Formula, Space group, System, Theory, Remark, ΔE vs. R-3m order [meV per atom]
BiSr2I, R-3m, ordered P2/m structure with 50% unlike-atom pairs, WC, doubtful: it includes the strain energy of another functional's geometry, -0.028
CdSnPb2Te4, R3m, ordered R3m structure with 10% unlike-atom pairs, DFT (LDA), doubtful: it includes the strain energy of another functional's geometry, 2.765
ZrTi3S8, P2/m, -, PET-MAD-S 1.6+D3(BJ) (machine-learned potential), -, 2.286